Computed values

HfLaSrBaO<sub>6</sub> [Cm, monoclinic] | DFT-r2SCAN | average distance from Ba to its 5 nearest neighbors: 2.742 Å | average distance from Sr to its 5 nearest neighbors: 2.579 Å
ordered Ba<sub>0.5</sub>Sr<sub>1.5</sub>N<sub>2</sub>Cl [P1, triclinic] | DFT-r2SCAN | average distance from Ba to its 5 nearest neighbors: 2.774 Å